Relaxed structures from a DFT study of Cu substituting for Sc at the coincidence interface of Al3Sc(111) with N-terminated wurtzite AlN(000-1)

They can include metastable forms and reference structures, such as a clean host or a free molecule. Learned potentials proposed many of the starting structures, and made any amorphous part.

A periodic cell (Al133CuN52Sc26), relaxed in r2SCAN with the first 42 atoms held:
212
Lattice="11.5584 0 0 -5.7792 10.0099 0 0.4357 -1.8215 26.6868" pbc="T T T"
Al 9.463 2.091 21.524
N 1.896 -0.734 21.646
N 5.02 0.044 21.645
N 8.093 0.797 21.587
N -0.288 1.554 21.588
N 5.932 3.157 21.632
N -2.54 3.924 21.591
N 0.586 4.606 21.641
N 3.678 5.422 21.628
N -1.651 6.96 21.646
N 4.521 8.515 21.634
N 2.839 2.342 21.706
N 6.767 6.238 21.708
N 1.432 7.695 21.701
Al 0.093 -0.245 22.242
Al 3.24 0.523 22.241
Al 6.345 1.363 22.238
Al 4.173 3.673 22.249
Al -1.172 5.153 22.244
Al 1.919 5.875 22.246
Al 4.947 6.727 22.242
Al -3.413 7.491 22.241
Al -0.34 8.261 22.237
Al 8.54 -0.987 22.253
Al 1.031 2.829 22.266
Al 7.252 4.425 22.26
Al 2.216 -0.417 24.783
Al 5.123 -0.433 24.786
Al 5.075 4.538 24.823
Al 2.209 4.629 24.821
Al -2.12 7.066 24.789
Al 3.72 7.064 24.816
Al 8.05 -0.421 24.884
Al 10.939 -0.405 24.853
Al 6.552 2.018 24.858
Al 0.74 2.106 24.886
Sc 3.612 2.074 24.883
Al 7.989 4.525 24.888
Al -0.712 4.599 24.859
Sc 6.587 7.032 24.88
Sc 0.801 7.121 24.885
Sc 9.444 2.069 24.973
Al 3.231 2.207 0.541
Al 1.77 4.739 0.544
Al 4.669 4.702 0.529
Al 0.323 7.23 0.527
Al 6.102 7.198 0.544
Al -3.992 9.731 0.541
Al -1.12 9.722 0.541
Al 1.807 9.721 0.542
Al 4.686 9.729 0.524
Sc 0.362 2.239 0.584
Sc 6.125 2.181 0.582
Al 9.027 2.206 0.58
Al -1.113 4.739 0.583
Al 7.542 4.703 0.582
Sc -2.585 7.229 0.585
Sc 3.225 7.221 0.579
Al 0.337 0.544 2.927
Sc 3.222 0.538 2.93
Al 6.116 0.533 2.93
Sc 9.011 0.529 2.922
Al 1.778 3.047 2.926
Al 4.673 3.033 2.932
Al 3.221 5.547 2.929
Sc 6.1 5.539 2.93
Sc 0.335 5.556 2.927
Al -4.006 8.042 2.928
Al -1.119 8.046 2.934
Al 1.782 8.047 2.931
Al 4.667 8.038 2.927
Al -1.105 3.044 2.959
Al 7.558 3.036 2.956
Al -2.565 5.546 2.959
Al 1.76 1.377 5.293
Al 4.67 1.367 5.302
Al 7.568 1.361 5.311
Al 10.442 1.366 5.309
Al 0.326 3.885 5.317
Sc 3.215 3.869 5.278
Al 6.108 3.868 5.323
Al -1.118 6.366 5.316
Al 1.781 6.368 5.311
Al 4.665 6.367 5.321
Al 7.541 6.362 5.33
Al -2.566 8.865 5.304
Sc 0.337 8.87 5.295
Al 3.23 8.867 5.311
Sc 6.106 8.865 5.272
Sc 8.994 3.868 5.368
Al 1.775 -0.261 7.631
Al 4.61 -0.307 7.678
Al 7.526 -0.341 7.693
Al 10.474 -0.307 7.666
Al 3.24 2.149 7.666
Sc 6.154 2.154 7.673
Al 8.992 2.192 7.728
Sc 0.304 2.261 7.685
Al 1.829 4.682 7.696
Al 4.707 4.682 7.696
Sc -2.589 7.176 7.683
Al 0.311 7.179 7.672
Sc 3.22 7.199 7.7
Al -1.163 4.697 7.755
Al 7.499 4.707 7.816
Al 6.114 7.161 7.766
Al 0.424 0.649 9.927
Al 4.687 2.903 9.913
Al -1.182 8.05 9.918
Al 5.944 0.371 10.02
Al 2.007 2.955 10.03
Al 3.389 5.472 10.037
Al 4.751 8.049 10.048
Al -3.89 8.461 10
Sc 8.935 0.478 10.05
Sc 0.387 5.451 10.063
Al 1.751 7.979 10.068
Al 7.557 3.006 10.167
Al -1.165 3.058 10.207
Al -2.751 5.511 10.26
Cu 6.642 6.611 11.107
Sc 3.247 0.58 12.005
Sc 0.19 -0.653 12.332
Al 6.207 1.685 12.309
Sc 3.72 3.788 12.344
Al 6.796 4.488 12.309
Sc 0.031 8.477 12.325
Al 9.742 1.669 12.398
Al 0.786 2.574 12.352
Al -1.033 5.6 12.398
Al 1.923 6.205 12.392
Al -3.003 7.551 12.394
Al 3.059 8.857 12.417
Al 4.711 6.573 12.48
N 3.245 0.569 14.192
N 6.366 1.369 14.249
N 7.236 4.433 14.217
N 9.461 2.083 14.26
N 1.001 2.865 14.288
N -1.2 5.181 14.268
N 1.897 5.947 14.348
N -3.408 7.497 14.308
N 8.578 -0.97 14.368
N 0.145 -0.256 14.413
N 4.08 3.645 14.397
N 5 6.704 14.404
N -0.274 8.305 14.394
Al 1.952 -0.721 14.844
Al 5.011 0.093 14.822
Al 8.119 0.826 14.835
Al -0.315 1.555 14.843
Al 2.773 2.323 14.839
Al 5.885 3.161 14.813
Al -2.547 3.894 14.771
Al 0.574 4.653 14.827
Al 6.807 6.227 14.817
Al -1.621 7.005 14.834
Al 3.661 5.436 14.914
Al 1.481 7.749 14.892
Al 4.568 8.498 14.904
N 5.012 0.075 16.734
N 2.783 2.331 16.741
N 5.914 3.141 16.726
N -2.542 3.888 16.724
N 0.571 4.654 16.738
N 6.806 6.21 16.731
N -1.643 6.973 16.742
N 1.937 -0.727 16.751
N 8.128 0.83 16.77
N -0.333 1.589 16.775
N 3.67 5.433 16.802
N 1.464 7.737 16.781
N 4.564 8.505 16.794
Al 8.567 -0.994 17.296
Al 0.141 -0.231 17.26
Al 3.242 0.559 17.309
Al 6.336 1.351 17.276
Al 9.458 2.106 17.314
Al 1.026 2.868 17.283
Al 4.122 3.626 17.272
Al 7.234 4.426 17.27
Al -1.198 5.182 17.265
Al 1.893 5.942 17.312
Al 5.024 6.708 17.3
Al -3.419 7.48 17.287
Al -0.317 8.271 17.27
N 8.546 -1.011 19.194
N 0.139 -0.243 19.17
N 3.237 0.555 19.209
N 6.322 1.338 19.174
N 1.055 2.859 19.184
N 4.134 3.626 19.186
N 7.226 4.44 19.175
N -1.19 5.189 19.168
N 1.893 5.933 19.21
N 5.016 6.714 19.204
N -3.428 7.478 19.198
N -0.321 8.264 19.189
N 9.461 2.099 19.317
Al 1.91 -0.74 19.742
Al 5.007 0.042 19.743
Al 8.046 0.745 19.683
Al -0.215 1.543 19.68
Al 5.908 3.142 19.738
Al -2.564 3.997 19.688
Al 0.579 4.641 19.747
Al 3.681 5.424 19.73
Al -1.646 6.98 19.737
Al 4.556 8.506 19.735
Al 2.828 2.351 19.773
Al 6.778 6.228 19.772
Al 1.438 7.712 19.765

A periodic cell (Al133CuN52Sc26), relaxed in r2SCAN with the first 42 atoms held:
212
Lattice="11.5584 0 0 -5.7792 10.0099 0 0.4357 -1.8215 26.6868" pbc="T T T"
Al 9.463 2.091 21.524
N 1.896 -0.734 21.646
N 5.02 0.044 21.645
N 8.093 0.797 21.587
N -0.288 1.554 21.588
N 5.932 3.157 21.632
N -2.54 3.924 21.591
N 0.586 4.606 21.641
N 3.678 5.422 21.628
N -1.651 6.96 21.646
N 4.521 8.515 21.634
N 2.839 2.342 21.706
N 6.767 6.238 21.708
N 1.432 7.695 21.701
Al 0.093 -0.245 22.242
Al 3.24 0.523 22.241
Al 6.345 1.363 22.238
Al 4.173 3.673 22.249
Al -1.172 5.153 22.244
Al 1.919 5.875 22.246
Al 4.947 6.727 22.242
Al -3.413 7.491 22.241
Al -0.34 8.261 22.237
Al 8.54 -0.987 22.253
Al 1.031 2.829 22.266
Al 7.252 4.425 22.26
Al 2.216 -0.417 24.783
Al 5.123 -0.433 24.786
Al 5.075 4.538 24.823
Al 2.209 4.629 24.821
Al -2.12 7.066 24.789
Al 3.72 7.064 24.816
Al 8.05 -0.421 24.884
Al 10.939 -0.405 24.853
Al 6.552 2.018 24.858
Al 0.74 2.106 24.886
Sc 3.612 2.074 24.883
Al 7.989 4.525 24.888
Al -0.712 4.599 24.859
Sc 6.587 7.032 24.88
Sc 0.801 7.121 24.885
Sc 9.444 2.069 24.973
Al 3.233 2.234 0.546
Al 4.671 4.728 0.53
Al 1.772 4.765 0.548
Al 6.106 7.227 0.548
Al 0.327 7.254 0.531
Al 1.81 9.748 0.544
Al -3.991 9.758 0.543
Al -1.118 9.75 0.541
Al 4.691 9.755 0.528
Sc 6.127 2.209 0.584
Al 9.03 2.234 0.586
Sc 0.364 2.266 0.588
Al 7.547 4.729 0.584
Al -1.111 4.764 0.587
Sc 3.232 7.248 0.582
Sc -2.584 7.256 0.588
Al 0.342 0.594 2.942
Sc 3.226 0.589 2.932
Al 6.121 0.588 2.926
Sc 9.016 0.58 2.931
Al 1.784 3.095 2.936
Al 4.677 3.082 2.934
Sc 0.342 5.6 2.939
Al 3.223 5.59 2.932
Sc 6.105 5.588 2.931
Al -4.004 8.095 2.936
Al -1.117 8.094 2.933
Al 1.789 8.092 2.93
Al 4.673 8.092 2.935
Al -1.1 3.095 2.968
Al 7.562 3.084 2.963
Al -2.557 5.59 2.965
Al 1.776 1.445 5.318
Al 4.682 1.443 5.301
Al 7.575 1.432 5.318
Al 10.447 1.439 5.332
Sc 3.222 3.94 5.291
Al 6.12 3.935 5.318
Al -1.105 6.441 5.323
Al 1.779 6.434 5.329
Al 4.662 6.432 5.313
Al 7.552 6.432 5.324
Al -2.56 8.939 5.304
Sc 0.342 8.945 5.267
Al 3.227 8.944 5.312
Sc 6.107 8.94 5.307
Sc 9.015 3.943 5.39
Al 0.344 3.96 5.353
Al 4.626 -0.206 7.624
Al 0.318 7.304 7.616
Al 7.524 -0.265 7.685
Al 1.802 -0.17 7.702
Al 10.448 -0.198 7.7
Al 3.242 2.244 7.682
Sc 0.331 2.317 7.71
Sc 6.181 2.26 7.693
Al 4.673 4.75 7.68
Al 7.575 4.77 7.745
Sc -2.616 7.262 7.686
Sc 3.243 7.278 7.693
Al 6.105 7.309 7.699
Al 9.028 2.305 7.783
Al -1.069 4.809 7.815
Al 1.763 4.794 7.801
Cu -0.22 6.27 9.792
Al 4.699 2.954 9.917
Al -1.456 8.396 9.906
Al 5.933 0.445 10.031
Al 0.389 0.721 9.983
Al 1.668 7.975 10.02
Al -4.143 8.347 10.038
Sc 8.879 0.555 10.074
Al 1.986 3.083 10.078
Al 3.261 5.533 10.081
Sc 6.157 5.679 10.066
Al 4.622 8.139 10.066
Al 7.636 3.112 10.204
Al -2.586 5.627 10.242
Al -1.004 3.301 10.292
Sc 3.216 0.537 11.99
Sc 0.083 -0.63 12.332
Sc 3.799 3.774 12.342
Al -0.855 5.369 12.317
Al -3.122 7.418 12.315
Sc -0.061 8.339 12.272
Al 6.235 1.629 12.371
Al 9.705 1.764 12.392
Al 0.827 2.562 12.399
Al 6.761 4.347 12.406
Al 1.808 6.088 12.39
Al 4.75 6.558 12.405
Al 2.955 8.833 12.399
N 3.238 0.521 14.179
N -1.193 5.125 14.24
N -3.419 7.431 14.245
N 6.365 1.307 14.3
N 9.457 2.057 14.276
N 0.997 2.814 14.327
N 7.236 4.39 14.268
N 5.003 6.673 14.347
N 0.127 -0.29 14.409
N 4.079 3.614 14.41
N 1.907 5.911 14.368
N -0.299 8.25 14.352
N 2.787 8.998 14.353
Al 1.942 -0.77 14.814
Al 5.004 0.035 14.81
Al 8.121 0.785 14.845
Al 2.776 2.285 14.836
Al 5.878 3.104 14.828
Al -2.539 3.863 14.789
Al 0.578 4.617 14.834
Al 6.797 6.185 14.818
Al -1.628 6.939 14.798
Al -0.324 1.52 14.86
Al 3.663 5.409 14.908
Al 1.463 7.709 14.871
Al 4.552 8.456 14.893
N 1.933 -0.765 16.728
N 5.004 0.034 16.727
N 2.785 2.299 16.741
N 5.91 3.11 16.738
N -2.541 3.862 16.737
N 0.569 4.628 16.744
N 6.797 6.188 16.727
N -1.653 6.939 16.717
N 8.132 0.799 16.776
N -0.337 1.557 16.786
N 3.677 5.413 16.799
N 1.452 7.715 16.767
N 4.557 8.472 16.784
Al 8.56 -1.023 17.294
Al 0.137 -0.264 17.254
Al 3.238 0.526 17.3
Al 6.331 1.316 17.27
Al 9.456 2.079 17.322
Al 1.027 2.839 17.28
Al 4.119 3.6 17.271
Al 7.229 4.399 17.267
Al -1.198 5.158 17.266
Al 1.893 5.921 17.301
Al 5.021 6.685 17.308
Al -3.421 7.452 17.283
Al -0.327 8.239 17.264
N 8.544 -1.029 19.193
N 0.138 -0.262 19.165
N 3.233 0.536 19.204
N 6.319 1.319 19.171
N 1.054 2.844 19.183
N 4.13 3.612 19.186
N 7.223 4.427 19.174
N -1.19 5.178 19.169
N 1.893 5.92 19.204
N 5.015 6.701 19.208
N -3.429 7.462 19.194
N -0.325 8.245 19.185
N 9.459 2.086 19.321
Al 1.909 -0.755 19.742
Al 5.004 0.026 19.74
Al 8.044 0.732 19.683
Al -0.216 1.529 19.678
Al 5.906 3.128 19.735
Al -2.566 3.987 19.686
Al 0.58 4.629 19.744
Al 3.678 5.41 19.73
Al -1.648 6.967 19.739
Al 4.554 8.493 19.736
Al 2.826 2.336 19.77
Al 6.778 6.215 19.773
Al 1.436 7.697 19.764

A periodic cell (Al133CuN52Sc26), relaxed in r2SCAN with the first 42 atoms held:
212
Lattice="11.5584 0 0 -5.7792 10.0099 0 0.4357 -1.8215 26.6868" pbc="T T T"
Al 9.463 2.091 21.524
N 1.896 -0.734 21.646
N 5.02 0.044 21.645
N 8.093 0.797 21.587
N -0.288 1.554 21.588
N 5.932 3.157 21.632
N -2.54 3.924 21.591
N 0.586 4.606 21.641
N 3.678 5.422 21.628
N -1.651 6.96 21.646
N 4.521 8.515 21.634
N 2.839 2.342 21.706
N 6.767 6.238 21.708
N 1.432 7.695 21.701
Al 0.093 -0.245 22.242
Al 3.24 0.523 22.241
Al 6.345 1.363 22.238
Al 4.173 3.673 22.249
Al -1.172 5.153 22.244
Al 1.919 5.875 22.246
Al 4.947 6.727 22.242
Al -3.413 7.491 22.241
Al -0.34 8.261 22.237
Al 8.54 -0.987 22.253
Al 1.031 2.829 22.266
Al 7.252 4.425 22.26
Al 2.216 -0.417 24.783
Al 5.123 -0.433 24.786
Al 5.075 4.538 24.823
Al 2.209 4.629 24.821
Al -2.12 7.066 24.789
Al 3.72 7.064 24.816
Al 8.05 -0.421 24.884
Al 10.939 -0.405 24.853
Al 6.552 2.018 24.858
Al 0.74 2.106 24.886
Sc 3.612 2.074 24.883
Al 7.989 4.525 24.888
Al -0.712 4.599 24.859
Sc 6.587 7.032 24.88
Sc 0.801 7.121 24.885
Sc 9.444 2.069 24.973
Al 3.235 2.217 0.534
Al 4.674 4.713 0.52
Al 1.771 4.752 0.538
Al 0.328 7.236 0.521
Al 6.105 7.207 0.538
Al -3.989 9.741 0.534
Al -1.116 9.731 0.534
Al 1.813 9.73 0.537
Al 4.689 9.738 0.519
Sc 0.366 2.249 0.578
Sc 6.128 2.19 0.576
Al 9.03 2.215 0.574
Al -1.109 4.749 0.576
Al 7.545 4.712 0.574
Sc -2.583 7.239 0.579
Sc 3.231 7.23 0.576
Al 6.123 0.548 2.915
Sc 9.018 0.547 2.917
Al 0.345 0.559 2.919
Sc 3.229 0.556 2.91
Al -1.099 3.063 2.941
Al 1.787 3.066 2.914
Al 4.675 3.051 2.917
Al 7.565 3.051 2.939
Al -2.557 5.563 2.942
Sc 0.342 5.573 2.917
Al 3.225 5.568 2.922
Sc 6.107 5.557 2.918
Al -4.004 8.062 2.916
Al -1.111 8.066 2.919
Al 1.792 8.063 2.923
Al 4.671 8.057 2.922
Al 1.778 1.395 5.277
Al 4.679 1.39 5.276
Al 7.574 1.375 5.292
Al 10.447 1.381 5.301
Al 0.344 3.908 5.293
Sc 3.226 3.897 5.269
Al 6.113 3.9 5.297
Sc 9.007 3.892 5.322
Al -1.098 6.395 5.298
Al 1.787 6.398 5.303
Al 4.667 6.397 5.301
Al 7.546 6.392 5.295
Al -2.554 8.891 5.278
Sc 0.344 8.896 5.272
Al 3.229 8.893 5.302
Sc 6.114 8.893 5.274
Al 4.648 -0.303 7.607
Al 1.776 -0.248 7.611
Al 3.257 2.216 7.6
Sc 6.172 2.203 7.642
Sc 0.326 2.279 7.649
Al 7.523 -0.307 7.693
Al 10.455 -0.254 7.672
Al 9.009 2.213 7.695
Al -1.102 4.731 7.697
Al 1.825 4.704 7.692
Al 4.693 4.711 7.666
Al 7.553 4.724 7.697
Sc -2.596 7.188 7.651
Al 0.314 7.217 7.669
Sc 3.228 7.227 7.703
Al 6.115 7.274 7.696
Cu 3.233 0.571 9.531
Al 0.438 0.679 9.929
Al 4.725 2.908 9.908
Al -1.27 8.089 9.925
Al 2.021 2.937 10.047
Al 1.702 8.017 10.049
Al -4.017 8.333 10.047
Al 5.887 0.413 10.051
Sc 8.896 0.548 10.093
Al -1.143 3.066 10.092
Al 7.582 3.07 10.087
Al -2.546 5.519 10.095
Sc 0.393 5.468 10.09
Al 3.304 5.513 10.051
Sc 6.168 5.649 10.091
Al 4.676 8.153 10.055
Sc 0.155 -0.607 12.307
Al 6.491 1.593 12.321
Al 0.699 2.793 12.316
Sc 3.768 3.791 12.291
Al -3.241 7.235 12.3
Sc -0.004 8.481 12.293
Al 9.335 2.239 12.432
Al 7.441 4.422 12.423
Al -1.285 4.962 12.424
Al 1.938 6.207 12.432
Al 4.76 6.62 12.433
Al 2.988 8.859 12.446
N 0.991 2.853 14.25
N -3.426 7.461 14.228
N 6.368 1.332 14.256
N 4.094 3.627 14.347
N 7.234 4.408 14.347
N -1.201 5.166 14.348
N -0.31 8.275 14.348
N 8.577 -0.981 14.395
N 0.14 -0.245 14.372
N 9.457 2.075 14.36
N 1.893 5.94 14.371
N 5.01 6.696 14.372
N 3.238 0.546 14.462
Al 2.78 2.288 14.848
Al 5.878 3.128 14.832
Al 0.576 4.65 14.847
Al 6.79 6.204 14.841
Al -1.635 6.982 14.831
Al 1.96 -0.723 14.852
Al 4.976 0.071 14.852
Al 8.127 0.804 14.875
Al -0.321 1.548 14.857
Al -2.543 3.88 14.871
Al 3.669 5.422 14.891
Al 1.456 7.741 14.885
Al 4.572 8.493 14.893
N 5.9 3.117 16.744
N 6.798 6.204 16.748
N -1.66 6.972 16.744
N 1.903 -0.773 16.771
N 5.045 0.045 16.771
N 8.129 0.817 16.803
N -0.321 1.577 16.79
N 2.773 2.363 16.763
N -2.541 3.878 16.799
N 0.572 4.645 16.754
N 3.679 5.427 16.789
N 1.452 7.726 16.779
N 4.562 8.495 16.788
Al 3.236 0.548 17.236
Al 8.562 -1.01 17.296
Al 0.136 -0.248 17.277
Al 6.335 1.332 17.299
Al 9.465 2.089 17.333
Al 1.029 2.865 17.303
Al 4.114 3.623 17.289
Al 7.22 4.412 17.279
Al -1.196 5.183 17.276
Al 1.898 5.934 17.304
Al 5.019 6.704 17.305
Al -3.431 7.468 17.312
Al -0.32 8.258 17.29
N 8.545 -1.022 19.198
N 0.132 -0.25 19.183
N 3.232 0.549 19.182
N 6.322 1.336 19.194
N 1.05 2.856 19.201
N 4.133 3.627 19.199
N 7.218 4.436 19.186
N -1.186 5.19 19.18
N 1.896 5.928 19.208
N 5.012 6.71 19.209
N -3.429 7.467 19.217
N -0.322 8.251 19.205
N 9.463 2.09 19.334
Al 1.913 -0.741 19.732
Al 4.998 0.038 19.731
Al 8.046 0.738 19.683
Al -0.216 1.538 19.684
Al 5.906 3.138 19.741
Al -2.565 3.993 19.679
Al 0.581 4.639 19.747
Al 3.679 5.42 19.732
Al -1.647 6.974 19.744
Al 4.552 8.501 19.737
Al 2.827 2.339 19.759
Al 6.774 6.222 19.774
Al 1.438 7.705 19.764

A slab (Al133CuN52Sc26, net moment 5.5 μB), relaxed in r2SCAN with the first 42 atoms held:
212
Lattice="11.5584 0 0 -5.7792 10.0099 0 0 0 37.7" pbc="T T F"
N 8.093 0.797 13.529
N -0.288 1.554 13.53
Al 9.463 2.091 13.466
N 9.018 3.924 13.533
N 5.02 0.044 13.587
N 2.839 2.342 13.647
N 5.932 3.157 13.574
N 0.586 4.606 13.583
N 3.678 5.422 13.57
N 6.767 6.238 13.65
N -1.651 6.96 13.588
N 1.432 7.695 13.643
N 4.521 8.515 13.576
N -3.883 9.276 13.588
Al 3.24 0.523 14.183
Al 6.345 1.363 14.18
Al 1.031 2.829 14.208
Al 4.173 3.673 14.19
Al 7.252 4.425 14.202
Al -1.172 5.153 14.186
Al 1.919 5.875 14.188
Al 4.947 6.727 14.184
Al -3.413 7.491 14.183
Al -0.34 8.261 14.179
Al 2.761 9.023 14.195
Al 5.872 9.765 14.184
Al -2.12 7.066 16.731
Al -3.563 9.593 16.725
Al -0.656 9.577 16.728
Al 6.552 2.018 16.8
Al 0.74 2.106 16.828
Sc 3.612 2.074 16.824
Al 5.075 4.538 16.765
Al 7.989 4.525 16.83
Al -0.712 4.599 16.801
Al 2.209 4.629 16.763
Sc 6.587 7.032 16.822
Sc 0.801 7.121 16.827
Al 3.72 7.064 16.758
Al 2.271 9.589 16.826
Al 5.16 9.605 16.795
Sc 9.444 2.069 16.915
Cu 0.155 6.443 5.245
N -1.155 5.224 6.39
N 1.817 5.965 6.39
N -0.297 8.173 6.384
N 3.258 0.529 6.521
N 6.354 1.311 6.509
N 4.114 3.645 6.506
N 7.251 4.41 6.516
N 4.982 6.72 6.499
N -3.453 7.482 6.554
N 2.798 9.042 6.578
N -5.659 9.801 6.638
N 1.013 2.84 6.656
N 9.477 2.115 6.785
Al 5.92 3.061 6.828
Al 9.094 3.945 6.801
Al 3.626 5.503 6.767
Al 6.711 6.223 6.838
Al 4.618 8.498 6.846
Al -0.686 9.997 6.77
Al 8.095 0.855 6.851
Al -0.287 1.563 6.87
Al 2.752 2.346 6.871
Al 0.577 4.603 6.913
Al -1.665 6.971 6.909
Al 1.458 7.74 6.929
Al -3.927 9.287 6.877
Al 9.451 2.115 8.802
N 2.863 2.317 8.8
N 5.901 3.164 8.769
N 8.998 3.964 8.814
N 0.56 4.683 8.84
N 3.632 5.398 8.755
N 6.793 6.213 8.785
N -1.665 6.979 8.826
N 1.45 7.739 8.832
N 4.513 8.492 8.817
N -3.837 9.264 8.818
N -0.783 10.009 8.754
N 8.108 0.78 8.866
N -0.325 1.583 8.992
Al 6.315 1.321 9.159
Al 1.046 2.868 9.165
Al 4.978 6.696 9.177
Al 5.891 9.764 9.157
Al 3.261 0.53 9.283
Al 4.129 3.64 9.268
Al 7.227 4.435 9.263
Al -1.197 5.195 9.273
Al 1.888 5.938 9.276
Al -3.434 7.476 9.287
Al -0.328 8.25 9.272
Al 2.778 9.01 9.301
N 6.302 1.338 11.131
N 5.909 9.735 11.144
N 3.237 0.545 11.208
N 1.076 2.867 11.155
N 4.132 3.636 11.191
N 7.214 4.438 11.183
N -1.19 5.19 11.19
N 1.904 5.94 11.203
N 5 6.7 11.157
N -3.439 7.471 11.212
N -0.324 8.255 11.205
N 2.763 8.994 11.211
Al -0.281 1.56 11.415
Al 8.07 0.788 11.548
N 9.44 2.107 11.455
Al 5.907 3.13 11.648
Al 9 3.95 11.586
Al 0.586 4.629 11.643
Al 4.557 8.501 11.634
Al 5.014 0.045 11.658
Al 2.813 2.348 11.667
Al 3.679 5.428 11.651
Al 6.761 6.221 11.67
Al -1.655 6.968 11.663
Al 1.443 7.715 11.679
Al -3.892 9.274 11.65
Sc 0.804 0.429 19.221
Al 3.675 0.389 19.168
Sc 6.567 0.366 19.222
Al 9.47 0.385 19.203
Al -0.663 2.933 19.205
Al 2.206 2.934 19.169
Al 5.118 2.896 19.151
Al 7.975 2.897 19.205
Sc -2.148 5.42 19.224
Al 0.765 5.409 19.151
Sc 3.669 5.41 19.224
Al 6.542 5.382 19.173
Al -3.548 7.925 19.17
Al -0.684 7.912 19.167
Al 2.255 7.909 19.171
Al 5.12 7.923 19.151
Sc 0.781 3.751 21.548
Sc -2.108 8.746 21.546
Al -0.654 1.237 21.567
Al 2.222 1.241 21.556
Al 5.114 1.232 21.552
Al 8.002 1.231 21.57
Al -2.115 3.747 21.568
Al 3.665 3.747 21.556
Sc 6.547 3.732 21.557
Al -3.562 6.242 21.563
Al -0.671 6.245 21.557
Al 2.234 6.242 21.561
Al 5.115 6.24 21.564
Al -4.995 8.747 21.558
Al 0.784 8.739 21.556
Sc 3.675 8.74 21.552
Al 0.778 2.071 23.92
Sc 3.665 2.078 23.911
Al 6.562 2.081 23.936
Sc 9.455 2.073 23.935
Al -0.66 4.571 23.928
Al 2.23 4.582 23.92
Al 5.112 4.579 23.923
Al 7.999 4.571 23.924
Al -2.109 7.076 23.914
Sc 0.787 7.077 23.925
Al 3.672 7.076 23.926
Sc 6.557 7.074 23.944
Al -3.562 9.578 23.904
Al -0.656 9.586 23.913
Al 2.232 9.58 23.938
Al 5.119 9.58 23.918
Al 3.664 0.384 26.232
Sc 0.778 0.391 26.285
Sc 6.569 0.42 26.283
Al 9.459 0.411 26.315
Al -0.684 2.895 26.323
Al 2.233 2.896 26.289
Al 5.129 2.938 26.267
Al 8.006 2.918 26.319
Sc -2.105 5.405 26.262
Al 0.784 5.416 26.287
Sc 3.661 5.418 26.307
Al 6.566 5.377 26.312
Al -3.546 7.897 26.293
Al -0.652 7.917 26.269
Al 2.219 7.912 26.312
Al 5.106 7.907 26.309
Al 4.978 1.323 28.447
Sc 0.797 3.722 28.599
Al -0.636 6.294 28.61
Al 0.79 8.633 28.622
Sc -2.073 8.786 28.622
Al 2.209 1.202 28.66
Al 8.186 1.359 28.667
Al 3.661 3.789 28.712
Al -3.533 6.2 28.657
Al 5.119 6.207 28.678
Al -4.972 8.73 28.673
Sc 3.662 8.744 28.666
Al -0.654 1.239 28.838
Sc 6.537 3.697 28.788
Al -2.055 3.772 28.814
Al 2.171 6.247 28.836
Al 6.45 0.529 30.454
Sc 3.86 1.936 30.94
Al -2.104 6.895 30.915
Al 0.948 1.936 31.02
Al -0.237 5.069 30.951
Sc 6.62 6.928 31.012
Al 3.762 6.997 30.961
Al 5.287 9.504 30.989
Al 2.293 4.433 31.121
Al -3.595 9.49 31.065
Al 4.924 4.613 31.176
